First-principles data

Crystal; Symmetry; Method; net spin moment [μB/atom]
titanite-type TiCaGeO5; P2_1/c; r2SCAN meta-GGA; 0.00
Rb2TaO4H; Cm; r2SCAN meta-GGA; 0.00